First-principles data

r2SCAN+rVV10 run on otherwise H-passivated Si(110) surface, reaction SiH3Cl(g) → SiH3* + Cl* (dissociative adsorption) at two bonded surface atoms (bare Si and bare Si), in-plane supercell area 1.25 nm² finished: zero-point correction to Ea from the adsorbed state = -0.01 eV, ZPE contribution to the saddle-point energy relative to the separated reactants = 0.02 eV, change in zero-point energy on adsorption, before reaction = 0.03 eV, ZPE contribution to the overall reaction energy, from the separated reactants to the product = 0.04 eV
r2SCAN+rVV10 run on α-cristobalite SiO2(101) with 4.9 NH2 per nm², reaction N-H* + AlMe3 → N-AlMe2* + CH4 (first ligand exchange), 1.63 nm² cell (remark: the surface is metastable, as it has a lower form) finished: ΔE_ZPE for the forward barrier from the adsorbed state = -0.08 eV, ΔE_ZPE of the TS, referenced to infinitely separated reactants = -0.07 eV, ZPE contribution to the adsorption energy of the intact reactant = 0.00 eV, zero-point energy correction to the reaction energy (separated reactants to separated products) = -0.01 eV